Ba2Al3GaO8 (P1) | DFT-HSE06 | θ_D from the mean sound velocity 414.5 K
tantalum diboride (Pmmn) | rev-vdW-DF2 | θ_D from the mean sound velocity 572.9 K [experimental value: TaB2 (P6/mmm): Debye temperature = 452 K (calorimetric, low-temperature heat capacity)]
SrMn₂Cl₆ (P-31m) | DFT-PBEsol | θ_D from the mean sound velocity 239.2 K
GaAlSb2 (Pmn21) | PET-OMat-S (machine-learned potential) | θ_D from the mean sound velocity 259.4 K
Na₂MoO₂Se₂ (C2/c) | DFT-r2SCAN | θ_D from the mean sound velocity 170.0 K
RbCsZn₂As₂ (P-3m1) | DFT-HSE06 | θ_D from the mean sound velocity 233.7 K
Zr₂CN₄ (P-3m1) | DFT-r2SCAN | θ_D from the mean sound velocity 378.1 K
BeInAlTe₄ (I-4) | DFT-r2SCAN | θ_D from the mean sound velocity 216.0 K
KGaSiSeS₃ (P1) | HSEsol | θ_D from the mean sound velocity 209.7 K
Na₂HgSiSeTe₃ (Cm) | DFT-r2SCAN | θ_D from the mean sound velocity 140.1 K
lithium stannate (Cmmm) | WC | θ_D from the mean sound velocity 413.0 K
Lu3InS6 (R3) | DFT-PBEsol | θ_D from the mean sound velocity 251.4 K
CsRb₃Te₂ (P-4m2) | WC | θ_D from the mean sound velocity 109.6 K
Sn2GeSi (C2/m) | GFN1-xTB (tight binding) | θ_D from the mean sound velocity 242.3 K
ScCuIn (P6₃/mmc) | DFT-HSE06 | θ_D from the mean sound velocity 346.6 K
AgInAt₄ (I-4) | DFT-PBEsol | θ_D from the mean sound velocity 79.62 K
RuPtAl₂ (P4/mmm) | DFT-PBEsol | θ_D from the mean sound velocity 451.2 K
Ga₂TeSe (P4mm) | DFT-PBEsol | θ_D from the mean sound velocity 201.2 K
LaNiGe (P-6m2) | DFT-PBEsol | θ_D from the mean sound velocity 213.7 K
Au5In (C2/m) | DFT-PBEsol | θ_D from the mean sound velocity 134.0 K
Ba2La2O2Se3 (C2/m) | DFT-PBEsol | θ_D from the mean sound velocity 221.5 K
MoNi₂Zn (P4/mmm) | DFT-PBEsol | θ_D from the mean sound velocity 464.1 K
Ca₂Ga₃Al (Cm) | DFT-PBEsol | θ_D from the mean sound velocity 354.9 K
BaPdNiSi (R3m) | DFT-PBEsol | θ_D from the mean sound velocity 232.5 K
Sc2O2Se (P-3m1) | DFT-PBEsol | θ_D from the mean sound velocity 543.5 K
Ru₂PtPd (P4/mmm) | DFT-HSE06 | θ_D from the mean sound velocity 414.8 K
W₃PN₂ (R32) | PET-OMAD-S (machine-learned potential) | θ_D from the mean sound velocity 329.6 K
GaAl4N5 (I-4) | HISS | θ_D from the mean sound velocity 886.8 K
MgScAuCu (F-43m) | DFT-PBEsol | θ_D from the mean sound velocity 282.8 K
Na₂TlInCl₄ (P2/m) | DFT-PBEsol | θ_D from the mean sound velocity 175.7 K
Ba2SbBr (R-3m) | DFT-PBEsol | θ_D from the mean sound velocity 157.6 K
NaCa₂AsO (P4/mmm) | SOGGA | θ_D from the mean sound velocity 469.2 K